Computed values

When monoclinic YSc2In3S6 (space group C2/m, No. 12) is calculated with LDA, the calculated smallest valence-to-conduction band gap at the same k-point is 1.048 eV.